{"compound": "amorphous Al2O3 surface with an OH density of 7.2 nm⁻²", "system": "reaction O-H* + HfCl4 → O-HfCl3* + HCl at a full inhibitor layer of bis(dimethylamino)dimethylsilane (bound by SiMe2(NMe2)2 + H* → SiC4H12N* + C2H7N; 1.8 per nm²), less one molecule per cell,, 1.11 nm² periodic slab model", "method": "r2SCAN+rVV10", "remark": "one patch of a glass that a learned potential made; the slab has a lower form", "reacting H-Cl distance at the transition state [Å]": 1.29, "reacting Hf-O distance at the transition state [Å]": 2.10, "reacting O-H distance at the transition state (shortest of 3) [Å]": 0.96, "reacting O-H distance at the transition state (longest of 3) [Å]": 3.75, "reacting Hf-Cl distance at the transition state [Å]": 3.07}
{"compound": "the reaction cyclo[CCHCHCHCHCH]* → cyclo[CCCHCHCHCH]* + H* on Si-terminated tetragonal WSi2(112)", "method": "harmonic transition-state theory on optB88-vdW//rev-vdW-DF2", "remark": "the same calculation in rev-vdW-DF2 missed its lab check on barriers", "log10 of the forward rate constant in s⁻¹ (200 °C)": -4.0, "log10 of the forward rate constant in s⁻¹ (300 °C)": -1.2, "log10 of the forward rate constant in s⁻¹ (400 °C)": 0.9, "log10 of the backward rate constant in s⁻¹ (300 °C, per site at unit coverages)": 0.2}
{"compound": "aminated monoclinic HfO2(001), with 3.8 bridging NH2 and 3.8 bridging OH per nm², after replacing 2.8 NH2 per nm² by Br", "system": "in-plane supercell area: 1.05 nm2", "method": "r2SCAN+rVV10", "remark": "the starting surface has a lower form", "highest occupied level of the slab (relative to vacuum) [eV]": -7.00, "lowest unoccupied level of the slab (relative to vacuum) [eV]": -2.98}
{"compound": "monoclinic (P21/c) Hf0.5Zr0.5O2 with Ti on 12.5% of the cation sites", "system": "stress-free, one quasi-random Hf14Zr14Ti4O64 cell", "method": "HSE06", "remark": "not checked against measurements", "mean optical permittivity": 4.56}
{"compound": "formation of [Ca(NH3)(H2O)7]²⁺ from [Ca(H2O)9]²⁺ and NH3 with release of 2 H2O in aqueous solution", "method": "ωB97M-V/SMD//B3LYP-D4 with no outer waters", "remark": "this method missed its lab check; the method's mean absolute error on like measurements is 8.1 log units", "log10 of the binding constant at 25 °C": 4.1, "standard Gibbs energy of reaction at 25 °C [kJ/mol]": -23.3}
{"compound": "tetragonal OSn", "system": "Al-on-Sn substitution, optimal growth conditions for doping, Al at -4.02 eV and Sn at 0 eV on a chemical-potential scale where the pure elements are 0", "method": "r2SCAN+rVV10 with HSE06 band edges + a hydrogenic model with r2SCAN's band mass", "remark": "an unsure finite-size correction; not checked against measurements", "formation energy with Fermi level at valence band top (charge 0) [eV]": 2.31}
{"compound": "Cu(111) (clean surface)", "system": "reaction [CH3O3S]* + Ru(tmm)(CO)3 → [CH3O3S]Ru(tmm)(CO)2* + CO (Ru(tmm)(CO)3 = tricarbonyl(trimethylenemethane)ruthenium) at a full inhibitor layer of methanesulfonic acid (bound by MeSO3H → CH3SO3* + ½ H2; 5.4 per nm²), 10 Pa gas pressure, 1.48 nm² cell", "method": "transition-state theory on optB88-vdW//r2SCAN+rVV10", "remark": "not checked against measurements; an unconfirmed saddle; the reference layer relaxed to a lower form; with estimated vibrations", "log10 of the net rate per site in s⁻¹, ignoring competing reactions (150 °C)": -15.4, "log10 of the net rate per site in s⁻¹, ignoring competing reactions (250 °C)": -12.6, "log10 of the net rate per site in s⁻¹, ignoring competing reactions (350 °C)": -10.7}
{"compound": "(0001) face of α-quartz (SiO2) carrying 9.7 geminal silanol groups per square nanometre", "system": "ordered monolayer of the aminosilane C14H16F17NSi (O-H* + R-SiMe2(NMe2) → O-SiMe2R* + HNMe2, R = 1H,1H,2H,2H-perfluorodecyl)", "method": "BEEF-vdW on rev-vdW-DF2 geometries", "remark": "this kind of calculation missed its lab check", "packing density with the lowest energy per molecule (out of 1.95, 2.44 and 3.25) [molecules/nm²]": 1.95}